{"compound": "TiSe2O6", "space_group": "P21/c", "system": "gap: HSE06, wavelength: 589, thickness: 500", "method": "r2SCAN with independent particles and HSE06's gap, where absorption reaches 1 per μm", "absorption onset (α = 1 μm⁻¹) [eV]": 4.19}
{"compound": "Ga2MgSiN4", "space_group": "I-42m", "method": "an independent-particle absorption spectrum (r2SCAN, shifted to G0W0's gap)", "remark": "by direct transitions alone, 0.23 eV above the indirect gap", "absorption onset (α = 1 μm⁻¹) [eV]": 4.86}
{"compound": "Na4Cu3FeO8", "space_group": "R-3m", "method": "r2SCAN+U with independent particles and r2SCAN+U's gap, where absorption reaches 1 per μm", "remark": "by direct transitions alone, 0.66 eV above the indirect gap", "absorption onset (α = 1 μm⁻¹) [eV]": 1.45}
{"compound": "silver bismuth tungsten oxide AgBiW2O8", "space_group": "C2/m", "system": "gap: own, wavelength: 589, thickness: 500", "method": "r2SCAN with independent particles and r2SCANh's gap, where absorption reaches 1 per μm", "remark": "by direct transitions alone, 0.10 eV above the indirect gap", "absorption onset (α = 1 μm⁻¹) [eV]": 3.85}
{"compound": "Ga2MgGeN4", "space_group": "Pmn21", "method": "an independent-particle absorption spectrum (r2SCAN, shifted to G0W0's gap)", "absorption onset (α = 1 μm⁻¹) [eV]": 4.04, "theoretical blueshift of the optical absorption onset from the electronic band gap [eV]": 0.04, "double refraction for 589 nm light": 0.017, "589 nm refractive index": 2.18}
{"compound": "neodymium nickel manganese oxide Nd4Ni3MnO12", "space_group": "P-1", "system": "gap: HSE06, wavelength: 633, thickness: 200", "method": "r2SCAN+U with independent particles and HSE06's gap, where absorption reaches 1 per μm", "remark": "by direct transitions alone, 0.25 eV above the indirect gap", "absorption onset (α = 1 μm⁻¹) [eV]": 1.45}
{"compound": "magnesium gold tantalum oxide Mg2AuTaO6", "space_group": "P21/m", "system": "gap: HSE06, wavelength: 589, thickness: 500", "method": "r2SCAN with independent particles and HSE06's gap, where absorption reaches 1 per μm", "remark": "by direct transitions alone, 0.43 eV above the indirect gap", "absorption onset (α = 1 μm⁻¹) [eV]": 2.98}
{"compound": "Ga2SiTe", "space_group": "Pna21", "system": "gap: HSE06, wavelength: 2000, thickness: 500", "method": "r2SCAN with independent particles and HSE06's gap, where absorption reaches 1 per μm", "remark": "0.57 eV above the gap", "absorption onset (α = 1 μm⁻¹) [eV]": 1.75}